Crystal & Space group & Functional & net magnetic moment μ [μ_B/atom] \\
\hline
tetragonal K$_{2}$SnBi & P4/mmm & r²SCAN+rVV10 & 0.00 \\